Computed values

Task: estimate the PW91 result for hexagonal CdMgPt4 (space group P-6) (remark: doubtful: it includes the strain energy of another functional's geometry).
Answer: enthalpy of formation -0.40 eV/atom

Q: What does DFT-LDA give for monoclinic Co5Ge2Si3 (space group C2/m) (remark: doubtful: it includes the strain energy of another functional's geometry)?
A: The enthalpy of formation is -0.37 eV/atom.

Q: What does DFT (PBEsol) give for monoclinic Mo4Se5Te3 (space group Pm) (remark: doubtful: it includes the strain energy of another functional's geometry)?
A: The enthalpy of formation is -0.49 eV/atom.

Task: estimate the MACE-MPA-0 (machine-learned potential) result for rhombohedral FePd4 (space group R-3m).
Answer: enthalpy of formation -0.05 eV/atom